First-principles data

## TaHgS2(11-20) surface (R-3m, #166), film thickness 5.0 Å
GGA-PBEsol results
work function: 5.17 eV

## AgBiAsCl (R3m, #160), sheet, layer count 4
r²SCAN+D3(BJ) results
remark: doubtful
work function: 3.62 eV

## CaCo2P2(100) surface (I4/mmm, #139), film thickness 3.9 Å
revPBE results
work function: 4.19 eV

## beta-SrSi2 (I41/amd), (100) surface, 4.4 Å film
rev-vdW-DF2 results
work function: 3.09 eV

## NbAs(100) surface (I41md, #109), film thickness 5.2 Å
GGA-PBE results
work function: 4.61 eV

## CaAu2Cd, (110) film, thickness of about 7 Å, with substitution of the outermost Ca by Mg
WC results
work function: 4.27 eV

## Ni2B (I4/mcm), (101) surface, 6.5 Å film
GGA-PBE results
work function: 4.87 eV

## PdNiSi2 (P21/m), (001) surface, 5.9 Å film
GGA-PBEsol results
work function: 4.53 eV